DFT results

Crystal, Space group, System, Functional, Remark, Result
elementary step CH3CH2CH2CH2* + * → CH3CH2CHCH2* + H* on Ir(100), -, -, rev-vdW-DF2, this method missed its lab check, activation barrier relative to the adsorbed reactant 0.23 eV
"bare cubic TaN(100), distorted", -, "C atom (bonded to H and 2 C, and to Ta of the surface; C-C 1.39 to 1.52 Å, C-surface Ta 2.47 Å) of intact adsorbed Ru(EtCp)2, coverage 0.65 per nm²", RPBE ΔSCF on r²SCAN+rVV10 geometries, "not checked against measurements; the thin slab distorts; the surface is metastable, as it has a lower form; a lower magnetic state wasn't used; partly dissociated, with a bond stretched by over 18%; the slab is probably too thin, so it may be 0.4 eV off; a bond of the surface opens", "C 1s core-level shift (CLS), vacuum-aligned by adding the adsorbate-free surface's work function, referenced to C bonded to H, 2 C and Ru in an isolated Ru(EtCp)2 molecule (heavy-neighbour distances 1.43, 1.43 and 2.18 Å) -2.54 eV"
non-crystalline LaAlO3, -, "reaction Al-O + HF → Al-F + H-O of one molecule with one Al-O bond, one representative site: d(Al–O) = 1.79 Å, attacked Al neighbors 4 O, leaving O neighbors 2 Al + 1 La, ∠Al–O–X = 93°, 126° from this bond", r²SCAN+rVV10, this method missed its lab check on reaction energies; a learned potential made the glass; other bonds change too; the search is unsure in glasses with a metal; the molecule falls apart with no barrier; the attacked bond doesn't fully break; includes a lasting rearrangement of the glass, ΔEr with respect to the isolated gas molecule and the empty glass host (exothermic if < 0) -0.83 eV
alpha-quartz SiO2, P3221, "Ga on Si's site next to interstitial K, charge +1, spin 1/2, about C1 symmetry, nucleus: K with 8 O at 2.42 to 3.07 Å, part of the defect, 3.27 Å from the atom with the most spin", DFT-HSE06, "HSE06, which gave the structure, may spread the hole too far; the isotropic part lacks core polarization", "³⁹K Axx (principal hyperfine value of smallest magnitude) -0.09 MHz; potassium-39 hyperfine principal value, middle by magnitude -0.26 MHz; largest-magnitude principal value of the ³⁹K hyperfine tensor -0.28 MHz"
cyclo[CCHCHCHCH]_ad + O_ad → cyclo[CCCHCHCH]_ad + OH_ad on the (100) surface of Rh, -, -, RPBE//rev-vdW-DF2, not checked against measurements, ΔE_rxn (species adsorbed separately) -0.07 eV
dissociation of adsorbed HCOOH into adsorbed CHOH and O on Mo(321) with 1.2 preadsorbed ethylbenzene molecules per nm², -, "1.67 nm² cell, PhEt: ethylbenzene", rev-vdW-DF2, not checked against measurements, ΔE_rxn (species adsorbed separately) -1.16 eV
gallium arsenide, -, "antisite Ga on the As sublattice, spin-polarized, total moment 1 μB at charge state -1 and 0 μB at charge state -2", HSE06 + one-dimensional multiphonon theory, "such values missed their lab check badly, and real capture can be far faster", "σn(T = 300 K) for direct multiphonon capture of an electron at a defect of charge -1 5.2e-19 cm²; σn(T = 150 K) for direct multiphonon capture of an electron at a defect of charge -1 4.7e-20 cm²; σn(T = 450 K) for direct multiphonon capture of an electron at a defect of charge -1 1.4e-18 cm²; electron capture coefficient Cn at 300 K by direct multiphonon capture, initial charge state -1 2.5e-11 cm³/s; local Arrhenius activation energy of the electron-capture cross-section σn at about 300 K, trap charge -1 before capture 0.07 eV"
"TiI4* → TiI3* + I* on Al3Ti(110), Al-terminated, 5.7 C2H5 nm⁻² precoverage", -, surface cell area 1.4 nm², rev-vdW-DF2, "this method missed its lab check on clean surfaces' barriers; the saddle has no imaginary mode on a rigid slab; the program warned about an electronic state; the layer rearranges into a higher form than its reference, and a lower one may exist; it binds differently on the clean surface", "change in apparent activation energy relative to the clean surface, both measured from the gas phase 2.89 eV"
amorphous In-Ga oxide (In:Ga = 1:2), -, "Ga atom (bonded to 5 O; 3.14 Å from the defect) at interstitial H (charge -1; as H on metal; nearest metals Ga at 1.5 Å, Ga at 2.5 Å, Ga at 3.0 Å, Ga at 3.1 Å and Ga at 3.3 Å)", DFT-r2SCAN, such values missed their lab check; a learned potential made the glass; usually not the lowest form at this charge, ⁷¹Ga quadrupolar coupling constant C_Q -13.4 MHz; quadrupolar asymmetry parameter ηQ 0.55
silicon, -, "Te substitutional next to a B substitutional, spin-polarized, total moment 0 μB at charge state +1 and 1 μB at charge state 0", DFT-r2SCAN, depends on the cell's size; this method missed its lab check, (+/0) thermodynamic transition level above the valence band edge 0.69 eV; (+/0) thermodynamic transition level below the conduction band edge 0.08 eV
"hydroxylated hexagonal La2O3(0001), with 10.0 OH per nm²", -, "N atom (in C9H17N2Zr; bonded to 2 C and Zr; accepting an H bond from O; one of 2 alike) of the adsorbed product of the step O-H* + ZrCp(NMe2)3 → O-Zr(C5H5)(NMe2)2* + HNMe2, coverage 0.83 per nm²", r²SCAN ΔSCF on r²SCAN+rVV10 geometries, "not checked against measurements; one of several forms of this termination; the surface is metastable, as it has a lower form; the product may have lower forms", "initial-state part of the N 1s shift (relative to N bonded to 2 C and Zr in gaseous ZrCp(NMe2)3, a mean over 3 such atoms) -0.90 eV"
W interstitial in a-TiO2, -, "lowest-energy site per supercell, averaged over supercells", HSE06 on r²SCAN geometries, "not checked against measurements; a learned potential made the glass; charge or spin leaves the guest in some cells; a charge between them is left out, as it didn't stay on the guest", (6+/4+) thermodynamic transition level above the valence band edge 3.19 eV